Calculated properties

When CuNi9Fe2 (P4/mmm, #123) is calculated with EAM (force field), the modulus of rigidity (Hill average) is 73.70 GPa, the Young's modulus (Voigt–Reuss–Hill average) is 192.0 GPa, the C11 is 211.9 GPa, the C12 is 136.7 GPa, the C13 is 137.6 GPa and the C33 is 208.4 GPa.

When NiPt2Ta (I-4m2, #119) is calculated with EAM (force field), the modulus of rigidity (Hill average) is 44.43 GPa, the Young's modulus (Voigt–Reuss–Hill average) is 125.1 GPa, the energy relative to the Pmmn phase is 21.67 meV/atom, the Poisson's ratio (Voigt–Reuss–Hill average) is 0.408, the vL (polycrystal) is 3.980 km s⁻¹ and the transverse elastic wave velocity in the polycrystal is 1.569 km s⁻¹.